First-principles data

crystal  space group  system  method  atomic volume [Å3/atom]
tetragonal AgTi$_2$  I4/mmm  -0.75% uniaxial strain along [100]  SevenNet-l3i5 (machine-learned potential)  17.4
CaFeNiSi2  C2  -  r²SCAN  15.0
orthorhombic ReNa$_3$O$_4$  Imm2  -  GGA-PBEsol  15.7
BaAg2IrF8  P2/m  -  SevenNet-l3i5 (machine-learned potential)  16.8